Computed values

| compound | space group | system | theory | formation energy [eV/atom] |
|---|---|---|---|---|
| ZrTiSi2 | P21/m | - | PET-OMat-S (machine-learned potential) | -0.8 |
| AgCuNiIn | P4/mmm | 1 + 1 superlattice | MACE-MPA-0 (machine-learned potential) | 0.0 |